Calculated properties

When the (010) surface of RuNi5Al6 [Cmmm] (6.1 Å film) is calculated with DFT-LDA, the electron work function is 4.83 eV. When the (10-11) GaAg3Au3 surface [P6_3/m] (t_film = 7.6 Å) is calculated with DFT (PBEsol), the electronic DOS in a window of about ±0.2 eV centered on the Fermi energy is 0.416 states/eV per atom. When a neutral Fe vacancy in Ta5Mo4Fe [P4/mmm] (40-atom cell) is calculated with r2SCAN meta-GGA, the electronic DOS in a window of about ±0.4 eV centered on the Fermi energy is 0.717 states/eV per atom, the spin polarization ratio near the Fermi energy is 0.74 % and the largest single-site spin moment (m_max) is 1.858 Bohr magnetons. When a substitutional copper impurity (Cu_Ag) in 2H-Ag (1 of 36 replaced) is calculated with DFT (PBEsol), the substitution energy is 0.38 eV. We ran r2SCAN meta-GGA on a neutral Ni vacancy (site 2 of 2) in Ni3AgAl4 [P4/mmm] (32-atom cell, from the pure elements) and found that its defect formation enthalpy ΔHf is 1.19 eV. We ran r2SCAN meta-GGA on Cd6MgSeTe6 [R3m] and found that its unit-cell edge length a is 4.579 Å and its c lattice constant is 78.58 Å. When a 2D form of VZr3Te8 [R-3m] (layer count 2) is calculated with r2SCAN meta-GGA, the computed Eg is 0.00 eV. When ZrScTe [P4/nmm] is calculated with DFT (PBEsol), the electronic DOS in a window of about ±0.2 eV centered on the Fermi energy is 0.694 states/eV per atom. We ran HISS+SOC on the (0001) surface of Ir2CoAl4 [R-3m] (13.3 Å film) and found that its electronic DOS in a window of about ±0.2 eV centered on the Fermi energy is 0.407 states/eV per atom. We ran r2SCAN meta-GGA on selenium-site antimony (Sb_Se) in CdY2Se4 [I4_1/amd] (1 of 16 replaced) (remark: doubtful) and found that its total magnetic moment per cell is 1 Bohr magnetons. When gallium-site rhenium (Re_Ga) (site 2 of 2) in monoclinic Ga2S3 [Cc] (1 of 12 replaced) is calculated with r2SCAN+D3(BJ)-ATM, the computed largest gap near EF is 0.904 eV and the computed occupied-unoccupied gap is 0.904 eV. When undoped Ga2S3 (Cc) is measured, the band gap is 3.2 eV. We ran SevenNet-0 (machine-learned potential) on a neutral Fe-on-Ni antisite in FePtPdNi [I-4m2] (32-atom cell, from the pure elements) and found that its defect formation enthalpy ΔHf is 0.25 eV.